Calculations on Ca3AgP (Pnma) with r²SCAN+rVV10 yield a 4d orbital population per Ag atom (occupied states) of 9.9, a barycentre of the filled part of the Ag 4d band referenced to the Fermi energy of -5.13 eV, a 3p orbital population per P atom (occupied states) of 5.0 and a barycentre of the filled part of the P 3p band referenced to the Fermi energy of -2.63 eV.
Calculations on Ba2Gd2O5 (P4mm) with DFT-r2SCAN yield a 5p orbital population per Ba atom (occupied states) of 5.9, a barium 5p band centre (filled states only, valence band top at zero) of -11.42 eV, a 5d orbital population per Gd atom (occupied states) of 1.4, a gadolinium 5d band centre (filled states only, valence band top at zero) of -2.16 eV, a 4f orbital population per Gd atom (occupied states) of 7.1 and a gadolinium 4f band centre (filled states only, valence band top at zero) of -2.18 eV.
Calculations on monoclinic Ba2PtAgZn (P21/m) with DFT-r2SCAN yield a 5p orbital population per Ba atom (occupied states) of 6.0, a barycentre of the filled part of the Ba 5p band referenced to the Fermi energy of -14.04 eV, a 5d orbital population per Pt atom (occupied states) of 9.5, a barycentre of the filled part of the Pt 5d band referenced to the Fermi energy of -2.83 eV, a 4d orbital population per Ag atom (occupied states) of 9.9 and a barycentre of the filled part of the Ag 4d band referenced to the Fermi energy of -4.91 eV.
With DFT-r2SCAN, we obtain for monoclinic ZrNbNiP (P21/m) a 4d orbital population per Zr atom (occupied states) of 3.2, a barycentre of the filled part of the Zr 4d band referenced to the Fermi energy of -2.24 eV, a 4d orbital population per Nb atom (occupied states) of 4.3, a barycentre of the filled part of the Nb 4d band referenced to the Fermi energy of -2.30 eV, a 3d orbital population per Ni atom (occupied states) of 8.7 and a barycentre of the filled part of the Ni 3d band referenced to the Fermi energy of -2.48 eV.
With DFT-r2SCAN, we obtain for trigonal Hf10Ga6N (P-31m) a 5d orbital population per Hf atom (occupied states) of 2.9, a barycentre of the filled part of the Hf 5d band referenced to the Fermi energy of -1.98 eV, a 4s orbital population per Ga atom (occupied states) of 1.1, a barycentre of the filled part of the Ga 4s band referenced to the Fermi energy of -6.69 eV, a 4p orbital population per Ga atom (occupied states) of 2.5 and a barycentre of the filled part of the Ga 4p band referenced to the Fermi energy of -2.27 eV.
Calculations on orthorhombic SrCuZn2Ga (Imm2) with DFT-r2SCAN yield a 4p orbital population per Ga atom (occupied states) of 3.2 and a barycentre of the filled part of the Ga 4p band referenced to the Fermi energy of -2.43 eV.
With DFT-r2SCAN, we obtain for orthorhombic LaRuAl (Pnma) a 3p orbital population per Al atom (occupied states) of 1.9 and a barycentre of the filled part of the Al 3p band referenced to the Fermi energy of -2.74 eV.
With DFT-r2SCAN, we obtain for orthorhombic Co2Al (Cmmm) a 3d orbital population per Co atom (occupied states) of 7.8, a barycentre of the filled part of the Co 3d band referenced to the Fermi energy of -2.57 eV, a 3p orbital population per Al atom (occupied states) of 2.5 and a barycentre of the filled part of the Al 3p band referenced to the Fermi energy of -4.27 eV.
Calculations on orthorhombic HfZrAs2Se2 (Imm2) with DFT-r2SCAN yield a 5d orbital population per Hf atom (occupied states) of 2.9, a 4d orbital population per Zr atom (occupied states) of 2.9, a 4s orbital population per As atom (occupied states) of 1.6, a barycentre of the filled part of the As 4s band referenced to the Fermi energy of -10.79 eV, a 4p orbital population per As atom (occupied states) of 3.5 and a barycentre of the filled part of the As 4p band referenced to the Fermi energy of -2.91 eV.
With r²SCAN+rVV10, we obtain for orthorhombic PbCl3 (Pmmn) a 6s orbital population per Pb atom (occupied states) of 2.0, a barycentre of the filled part of the Pb 6s band referenced to the Fermi energy of -6.73 eV, a 6p orbital population per Pb atom (occupied states) of 1.2, a 3p orbital population per Cl atom (occupied states) of 5.3 and a barycentre of the filled part of the Cl 3p band referenced to the Fermi energy of -2.75 eV.
With DFT-r2SCAN, we obtain for rhombohedral Cs4EuMg3F12 (R-3m) a 2p orbital population per F atom (occupied states) of 5.8 and a fluorine 2p band centre (filled states only, valence band top at zero) of -7.53 eV.
Calculations on monoclinic CoSnAs (P21/c) with DFT-r2SCAN yield a 3d orbital population per Co atom (occupied states) of 8.0, a barycentre of the filled part of the Co 3d band referenced to the Fermi energy of -1.63 eV, a 5s orbital population per Sn atom (occupied states) of 1.6, a barycentre of the filled part of the Sn 5s band referenced to the Fermi energy of -6.73 eV, a 5p orbital population per Sn atom (occupied states) of 2.4 and a barycentre of the filled part of the Sn 5p band referenced to the Fermi energy of -3.16 eV.